First-principles data

According to B1WC, Na₂SrO₂ (sodium strontium oxide) (P3̄m1, no. 164) has a computed direct band gap of 4.032 eV. At the HSE06 level, CsRbV2As4 (F-43m) shows a volume per atom of 35.6 Å3/atom. At the HSE06+D3 level, ordered GaTe₀.₅S₀.₅ (P6₃mc, no. 186) (at 1 GPa) (remark: without LO-TO splitting) shows a highest Γ-point phonon frequency of 322 cm-1. At the SevenNet-l3i5 (machine-learned potential) level, Ge₂Sn₄Se₅Te (P3m1, no. 156) (-1.5% biaxial strain in the (11-20) plane) shows a volume per atom of 27.1 Å3/atom.